DFT results

With r²SCAN, we obtain for Ba₂AgAu₆Si in R3̄m a g(EF) of 0.40 per eV per atom.

With r²SCAN+U, we obtain for BaCaFeF₇ in P2/c a compression modulus of 64 GPa.

With r²SCAN+SOC, we obtain for C₇H₇BN₂O in P2₁/c a SOC-induced valence-band spin splitting of 0.00 meV, a linear-in-k valence-band spin-splitting parameter of 0.00 eV Å, an energy separation of the spin-split conduction bands of 0.00 meV and a spin-splitting coefficient α for conduction electrons of 0.00 eV Å.

With r²SCAN+U+rVV10, we obtain for Rb2CuBr3Cl in Immm a size of the Cu NMR quadrupolar coupling CQ of 43.4 MHz, a highest nuclear quadrupole resonance frequency of copper of 21.7 MHz, a Vzz(Cl) of 16.5 ×10²¹ V/m², a ηQ(Cl) of 0.10, a size of the Cl NMR quadrupolar coupling CQ of 32.5 MHz and a highest nuclear quadrupole resonance frequency of chlorine of 16.3 MHz.

Calculations on P₃N₃Br₃F₃ in Cmc2₁ with r²SCAN+rVV10 yield an average QTAIM charge of P of 3.28 e, an average QTAIM charge of N of -2.13 e, an average QTAIM charge of Br of -0.32 e and an average QTAIM charge of F of -0.83 e.

Calculations on TlSrYCl₆ in P3̄1c with r²SCAN+rVV10 yield an average QTAIM charge of Tl of 0.79 e, an average QTAIM charge of Sr of 1.63 e, an average QTAIM charge of Y of 2.18 e and an average QTAIM charge of Cl of -0.77 e.

With r²SCAN, we obtain for BaMnRuP₂ in I4̄m2 a formation energy from the elements of -0.96 eV/atom.

With r²SCAN, we obtain for the 193Ir Mössbauer effect in Rh₂IrZn₉ in P1̄ an Ir isomer shift δ (vs. Ir metal) of -0.59 mm/s.

Calculations on AgAuSn₄ in I4̄m2 with r²SCAN yield a N(EF) with SOC of 0.45 per eV per atom.

Calculations on LaRhC₂ in Cc with r²SCAN yield a g(EF) of 0.071 per eV per atom.

With r²SCAN, we obtain for TaNbGaC in P-3m1 a reflectance (λ = 450 nm) of 47 %, a reflectance (λ = 550 nm) of 46 %, a reflectance (λ = 633 nm) of 47 % and a reflectance (λ = 650 nm) of 48 %.

Calculations on Ag₃CrF₈ in C222 with HSE06 yield a calculated E_gap of 0.74 eV.